Computed values

[DFT (r2SCAN)] AlScO3 (R3m, rhombohedral): magnetic moment per atom = 0.0 μ_B/atom